Simulation summary

hieratite (potassium hexafluorosilicate) (element: Si, hole: whole) was studied in r2SCAN, with a whole hole, where its Si K-edge E_0 (first inflection, FCH) equals 1850.2 eV, its position of the lowest-energy peak in the silicon K-edge X-ray absorption spectrum calculated with a full 1s core hole equals 1853.1 eV, its cross-section σ at the first silicon K-edge NEXAFS peak with a full 1s hole equals 0.998 Mb and its energy of the strongest Si K-edge peak (full core hole) equals 1853.1 eV.
Within r2SCAN, with a whole hole, α-quartz silica (element: Si, hole: whole) is found to have a Si K-edge E_0 (first inflection, FCH) of 1847.5 eV, a position of the lowest-energy peak in the silicon K-edge X-ray absorption spectrum calculated with a full 1s core hole of 1848.0 eV, a cross-section σ at the first silicon K-edge NEXAFS peak with a full 1s hole of 0.813 Mb and an energy of the strongest Si K-edge peak (full core hole) of 1848.0 eV.